First-principles data

Formula & Symmetry & experimental value & Functional & ΔE_f [eV per atom] \\
\hline
MgO & Fm-3m & formation enthalpy = -3.1181 eV/atom (298.15 K, coarse-grained) & vdW-DF-cx & -2.84 \\
EuBiW2O9 & Pnma & - & r²SCAN & -2.37 \\
3R-ZrCl2 & - & ZrCl2 (phase not stated): formation enthalpy = -502 kJ/mol (298.15 K) & vdW-DF2 & -1.86 \\
(NH4)6Sb4(SO4)3F12 & P3 & - & r2SCAN, corrected for spin-orbit coupling & -1.31 \\
D022 TaAl3 & - & formation enthalpy = -26.1 kcal/mol, or -0.283 eV/atom (298 K) & SCAN & -0.35 \\
YAH (YAlO3) & - & YAlO3 (perovskite, Pnma): formation enthalpy = -1813.4 kJ/mol (298 K) & optB86b-vdW & -3.45 \\
Mg2GeSe4 & Pnma & - & PBE0 & -0.97 \\
CsCl-type CsBr & - & formation enthalpy = -94.3 kcal/mol (CsCl type, 298 K) & r²SCAN & -2.02 \\